Ba9In4 in I4/m by LDA -> density of states within about 0.4 eV of the Fermi level 1.111 states/eV per atom
cubic Mn₄CrW in F4̄3m, #216 by HISS -> density of states within about 0.4 eV of the Fermi level 0.653 states/eV per atom
trigonal Sn₄S₅Te₃ in P3m1, #156, Sb_S defect (site 4 of 5), 1 in 15 by LDA -> density of states within about 0.4 eV of the Fermi level 0.384 states/eV per atom
monoclinic GaNi₈Sr₄SiGe₂ in Pm, #6 by BEEF-vdW -> density of states within about 0.4 eV of the Fermi level 0.476 states/eV per atom